Computed values

With PET-OMat-S (machine-learned potential), we obtain for Cd3MnZn2O6 (space group Cm) a B_0 of 104 GPa.